Calculations on an H atom (neighbours Ga at 1.58 Å (which has 3 O), In at 2.43 Å (5 O); nearest O at 2.68 and 2.68 Å) at an O vacancy holding one H (charge +1; as H on metal; the missing O was bonded to 1 In, 2 Ga and 1 Zn; nearest metals Ga at 1.9 Å, Ga at 2.2 Å, In at 2.3 Å, Zn at 2.5 Å and Ga at 3.0 Å) in amorphous InGaZnO₄ with a low mass density of 4.75 g cm⁻³ with HSE06 on r²SCAN geometries (remark: such values missed their lab check, which had only other elements; a learned potential made the glass) yield a C_Q(²H) of 0.077 MHz and a quadrupolar asymmetry parameter ηQ of 0.13.

Calculations on an H atom (neighbours In at 1.77 Å (which has 5 O), In at 2.18 Å (4 O); nearest O at 2.38 and 2.45 Å) at interstitial H (charge -1; as H on metal; nearest metals In at 1.8 Å, In at 2.2 Å, Zn at 2.4 Å, In at 2.5 Å and In at 3.1 Å) in amorphous In-Ga-Zn oxide (In:Ga:Zn = 4:2:3) with LAK on r²SCAN geometries (remark: such values missed their lab check, which had only other elements; a learned potential made the glass; usually not the lowest form at this charge) yield a C_Q(²H) of 0.048 MHz and a quadrupolar asymmetry parameter ηQ of 0.40.

Calculations on an H atom (neighbours Ga at 1.57 Å (which has 3 O), Ga at 2.17 Å (4 O); nearest O at 2.40 and 2.50 Å) at interstitial H (charge -1; as H on metal; nearest metals Ga at 1.6 Å, Ga at 2.2 Å, Ga at 2.5 Å, Ga at 2.6 Å and Ga at 3.2 Å) in a-Ga₂O₃ with HSE06 on r²SCAN geometries (remark: such values missed their lab check, which had only other elements; a learned potential made the glass; usually not the lowest form at this charge; includes a lasting rearrangement of the glass) yield a C_Q(²H) of 0.074 MHz and a quadrupolar asymmetry parameter ηQ of 0.22.

With LAK on r²SCAN geometries, we obtain for an H atom (of a hydroxyl; nearest O at 0.970 and 2.72 Å; its O has Ga at 1.89 Å (which has 4 O), Zn at 2.10 Å (4 O)) at interstitial H (charge +1; as a hydroxyl; nearest metals Ga at 2.3 Å, Zn at 2.4 Å, Ga at 3.3 Å, Zn at 3.3 Å and Zn at 3.4 Å) in In-Ga-Zn oxide (amorphous, 1:3:2 metal atomic ratio) (remark: such values missed their lab check, which had only other elements; a learned potential made the glass) a C_Q(²H) of 0.291 MHz and a quadrupolar asymmetry parameter ηQ of 0.09.